TASK gives an O vacancy with added N near the interface of amorphous SiO2 on amorphous InGaZnO4 (model 2) (6.6 Å into the amorphous InGaZnO4 from interface 1) (remark: one site in one model; a metastable level in HSE06; the glass itself may hold the carrier; a nearby site is lower; a lower state of another sort isn't counted; includes a wider rearrangement of the stack; the same calculation in HSE06 missed its lab check) a thermodynamic transition level ε(+2/+1) relative to the valence band maximum of amorphous InGaZnO4 of 0.69 eV and a thermodynamic transition level ε(+1/0) relative to the valence band maximum of amorphous InGaZnO4 of 0.25 eV.